Simulation summary

formula, space group, system, method, result
Bi2O9Si3, P63/m, -, PBE+D3(BJ), E_f -2.32 eV atom⁻¹
AgGaH4O4, P2/m, at 1 GPa, PBE+D3(BJ), a-axis lattice constant 4.458 angstrom; cell length b 3.155 angstrom; length of lattice vector c 6.346 angstrom; mass per unit volume 4.572 g/cm3; average nearest-neighbor distance 1.220 angstrom; shortest center-to-vertex distance in the O coordination polyhedron 0.972 angstrom